Ni5GeP (space group P4/mmm) was studied in DFT (PBEsol), where its net magnetic moment μ equals 0.00 μB per atom.